Computed values

At the DFT (PBEsol) level, a neutral Ru-on-V antisite in VRu3Si2 (space group P4/mmm) (24-atom cell, from the pure elements) shows a formation energy of 0.9 eV.
At the DFT (r2SCAN) level, a neutral interstitial oxygen atom (O_i) in In6P4AsSb (space group C2) (36-atom cell, from the pure elements) shows a formation energy of -1.5 eV.
At the PET-OMat-S+D3(BJ) (machine-learned potential) level, a neutral vacancy on the sulfur sublattice (V_S) (site 6 of 7) in WMo3S7Se (space group Cm) (24-atom cell, from the pure elements) shows a formation energy of 3.6 eV.
At the MACE-MPA-0 (machine-learned potential) level, a neutral vacancy on the aluminum sublattice (V_Al) (3-fold site) in Sr5InAl8 (space group R-3m) (28-atom cell, from the pure elements) shows a formation energy of 1.0 eV.
According to DFT (r2SCAN), a neutral La vacancy (next to 8 Si and 4 Zn) in LaZnSi (space group I-4m2) (30-atom cell, from the pure elements) has a formation energy of 4.4 eV.
According to DFT (PBEsol), a neutral vacancy on the platinum sublattice (V_Pt) (site 2 of 4) in Ta2Pt9Ag (space group P4/mmm) (24-atom cell, from the pure elements) has a formation energy of 2.2 eV.
At the DFT (PBEsol) level, a neutral vacancy on the hafnium sublattice (V_Hf) in YHfGe (space group P4/nmm) (24-atom cell, from the pure elements) shows a formation energy of 2.0 eV.
At the DFT (PBEsol) level, a neutral zirconium interstitial (Zr_i) in Zr2Ir3PtSi4 (space group P-4m2) (30-atom cell, from the pure elements) shows a formation energy of 4.4 eV.
At the r2SCAN+D3(BJ) level, a neutral magnesium-on-indium antisite (Mg_In) (site 1 of 2) in Mg7In4Sn (space group P-3m1) (48-atom cell, from the pure elements) shows a formation energy of 0.3 eV.
According to DFT (r2SCAN), a neutral vacancy on the hafnium sublattice (V_Hf) (site 1 of 2) in Hf2Zr2TiN5 (space group I4mm) (50-atom cell, from the pure elements) has a formation energy of 1.6 eV.
According to DFT (r2SCAN), a neutral vacancy on the vanadium sublattice (v_V) in UV2O6 (space group P-31m) (27-atom cell, from the pure elements) (remark: doubtful: it includes the strain energy of another functional's geometry) has a formation energy of 4.9 eV.
At the MACE-MPA-0 (machine-learned potential) level, a neutral O vacancy in antiperovskite La3InO (space group Pm-3m) (40-atom cell, from the pure elements) shows a formation energy of 6.9 eV.
According to PET-OMat-S (machine-learned potential), a neutral vacancy on the tellurium sublattice (V_Te) (site 1 of 2) in BeZnTe2 (space group Pmc21) (32-atom cell, from the pure elements) has a formation energy of 3.2 eV.
According to DFT (r2SCAN), a neutral interstitial boron atom (B_i) in NiCu2 (space group P-3m1) (27-atom cell, Cu-rich) has a formation energy of 0.6 eV.
According to hybrid DFT (HSE06), a neutral vacancy on the gallium sublattice (V_Ga) (next to 2 P and 2 Sb) in Ga2Al2P3Sb (space group Amm2) (32-atom cell, from the pure elements) (remark: doubtful: it includes the strain energy of another functional's geometry) has a formation energy of 2.7 eV.
According to hybrid DFT (HSE06), a neutral vacancy on the oxygen sublattice (V_O) (site 3 of 3) in CaMg3O4 (space group Pmmm) (32-atom cell, from the pure elements) has a formation energy of 6.8 eV.
At the DFT (PBEsol) level, a neutral Cu-on-S antisite in Cu3VS2Te2 (space group Cmm2) (32-atom cell, from the pure elements) shows a formation energy of 4.2 eV.
According to MACE-MPA-0 (machine-learned potential), a neutral interstitial oxygen atom (O_i) in Mg5Ta3N8 (space group R-3m) (32-atom cell, from the pure elements) has a formation energy of 1.1 eV.
According to AM05, a neutral vacancy on the aluminum sublattice (V_Al) in MgYAu4Al2 (space group R-3m) (32-atom cell, from the pure elements) (remark: doubtful: it includes the strain energy of another functional's geometry) has a formation energy of 1.8 eV.
At the optPBE-vdW level, a neutral cesium interstitial (Cs_i) in Cs3GeF7 (space group P4/mbm) (44-atom cell, from the pure elements) (remark: doubtful: it includes the strain energy of another functional's geometry) shows a formation energy of 2.3 eV.
According to DFT (r2SCAN), a neutral vacancy on the uranium sublattice (V_U) (site 1 of 2) in SrCaU2O8 (space group P2/m) (24-atom cell, from the pure elements) has a formation energy of 19.8 eV.
According to hybrid DFT (HSE06), a neutral antimony interstitial (Sb_i) in Nb4GeC2Sb (space group P-6m2) (32-atom cell, from the pure elements) (remark: doubtful: it includes the strain energy of another functional's geometry) has a formation energy of 3.7 eV.
At the DFT-LDA level, a neutral vacancy on the indium sublattice (V_In) (site 1 of 2) in In3AlAs4 (space group I-42m) (40-atom cell, from the pure elements) (remark: doubtful) shows a formation energy of 3.5 eV.
According to SevenNet-l3i5 (machine-learned potential), a neutral vacancy on the gallium sublattice (V_Ga) (site 3 of 3) in Sc2RhGa8 (space group Cmmm) (33-atom cell, from the pure elements) has a formation energy of 1.2 eV.
According to DFT (PBEsol), a neutral As vacancy (next to 6 Ca and 3 Cu) in CaCuAs (space group P31m) (27-atom cell, from the pure elements) has a formation energy of 3.4 eV.
According to DFT (PBEsol), a neutral vacancy on the arsenic sublattice (V_As) (site 4 of 6) in In8PAs6Sb (space group Cm) (32-atom cell, from the pure elements) (remark: doubtful) has a formation energy of 2.0 eV.
At the MACE-MPA-0+D3(BJ) (machine-learned potential) level, a neutral vacancy on the selenium sublattice (V_Se) (site 2 of 5) in Sb2SnSe5 (space group P1) (32-atom cell, from the pure elements) shows a formation energy of 1.1 eV.
According to DFT (r2SCAN), a neutral vacancy on the indium sublattice (V_In) (next to 6 In, 4 Ti and 2 Zr) in ZrTi2In5 (space group I4/mmm) (32-atom cell, from the pure elements) has a formation energy of 1.9 eV.
According to SevenNet-l3i5 (machine-learned potential), a neutral vacancy on the boron sublattice (V_B) in HZn2BO4 (space group P21) (32-atom cell, from the pure elements) has a formation energy of 9.7 eV.
According to DFT-LDA, a neutral cobalt-on-yttrium antisite (Co_Y) in YCoF5 (space group C2/c) (28-atom cell, from the pure elements) has a formation energy of 10.1 eV.
According to WC, a neutral vacancy on the lanthanum sublattice (V_La) (site 1 of 2) in cubic La2O3 (40-atom cell, La-rich) (remark: doubtful: it includes the strain energy of another functional's geometry) has a formation energy of 13.4 eV.
According to DFT (PBEsol), a neutral vacancy on the nickel sublattice (V_Ni) in NiSn2 (space group Fm-3m) (24-atom cell, Ni-rich) has a formation energy of 1.0 eV.